DFT results

1. ordered Ba₀.₅Ca₀.₅Au₅ [No. 47], neutral missing Au atom (site 1 of 5), 24-site supercell: r2SCAN meta-GGA mean radial displacement of the defect's first coordination shell (positive outward) -0.118 angstrom, maximum host-atom displacement 0.147 angstrom
2. CaTl2O4 [Cmcm], neutral Tl vacancy, 42-atom cell: r2SCAN meta-GGA mean radial displacement of the defect's first coordination shell (positive outward) 0.185 angstrom, maximum host-atom displacement 0.331 angstrom
3. Zr2RhNiCu2In2 [P-4m2], neutral Rh vacancy, 32-atom cell: r2SCAN meta-GGA mean radial displacement of the defect's first coordination shell (positive outward) -0.044 angstrom, maximum host-atom displacement 0.060 angstrom
4. GaCu₄Ca₂Si₃ [No. 115], neutral missing Cu atom (site 3 of 3), 30-site supercell: r2SCAN meta-GGA mean radial displacement of the defect's first coordination shell (positive outward) -0.048 angstrom, maximum host-atom displacement 0.284 angstrom
5. InCuBa₃ [No. 12], neutral missing Ba atom (4-fold site), 30-site supercell: r2SCAN meta-GGA mean radial displacement of the defect's first coordination shell (positive outward) 0.006 angstrom, maximum host-atom displacement 0.741 angstrom
6. MoHf₂SnS₈ [No. 12], neutral missing Hf atom, 24-site supercell: r2SCAN meta-GGA mean radial displacement of the defect's first coordination shell (positive outward) 0.043 angstrom, maximum host-atom displacement 0.351 angstrom
7. TaHfVC₃ [No. 156], neutral Ta-on-vanadium antisite, 24-site supercell: r2SCAN meta-GGA mean radial displacement of the defect's first coordination shell (positive outward) 0.035 angstrom, maximum host-atom displacement 0.039 angstrom
8. ordered In₁.₅Ga₁.₅N₂As [No. 8], neutral missing In atom (next to 1 As and 3 N), 36-site supercell: r2SCAN meta-GGA mean radial displacement of the defect's first coordination shell (positive outward) -0.029 angstrom, maximum host-atom displacement 2.651 angstrom
9. ordered Sn₀.₄Ge₀.₆Se₀.₂Te₀.₈ [No. 8], neutral missing Ge atom (site 3 of 3), 30-site supercell: r2SCAN+rVV10 mean radial displacement of the defect's first coordination shell (positive outward) 0.042 angstrom, maximum host-atom displacement 0.164 angstrom
10. MgMn2P2O8F2 [P1], neutral Mn vacancy (site 2 of 2), 30-atom cell: HSE06 hybrid DFT mean radial displacement of the defect's first coordination shell (positive outward) 0.177 angstrom, maximum host-atom displacement 1.370 angstrom
11. ordered TiPdIn₀.₅Ga₀.₅ [No. 187], neutral missing Ga atom, 36-site supercell: r2SCAN meta-GGA mean radial displacement of the defect's first coordination shell (positive outward) -0.207 angstrom, maximum host-atom displacement 1.353 angstrom
12. HfTiS2Se2 [P2/m], neutral Se vacancy, 24-atom cell: r2SCAN+D3(BJ) mean radial displacement of the defect's first coordination shell (positive outward) 0.317 angstrom, maximum host-atom displacement 0.352 angstrom